Task: estimate the PET-OMAD-S (machine-learned potential) result for InB3P4 in R3m (at 10 GPa).
Answer: mean atomic volume 13.1 Å3/atom

Q: What does PET-MAD-S 1.6 (machine-learned potential) give for VIr2Zn in P4/mmm (at 8 GPa)?
A: The mean atomic volume is 13.3 Å3/atom.

Task: estimate the GGA-PBEsol result for tetragonal BaCuSn3 in I4mm, #107 (biaxially strained by -0.5% in the (100) plane).
Answer: mean atomic volume 25.9 Å3/atom

Task: estimate the HSEsol+SOC result for orthorhombic CsKAuAs in Ama2, #40.
Answer: mean atomic volume 32.5 Å3/atom

Q: What does MS1 give for rhombohedral KLaTl2I6 in R3, #146?
A: The mean atomic volume is 50.7 Å3/atom.

Q: What does GGA-PBEsol give for Rb2Ga2SiGe in P-6m2 (+1% biaxial strain in the (0001) plane)?
A: The mean atomic volume is 29.4 Å3/atom.

Q: What does PBEsol+D4 give for AuIn3As2Te2 in P-4m2 (at 8 GPa)?
A: The mean atomic volume is 26.7 Å3/atom.

Task: estimate the MACE-MPA-0 (machine-learned potential) result for ZrRhPdAu in Pmmm.
Answer: mean atomic volume 16.6 Å3/atom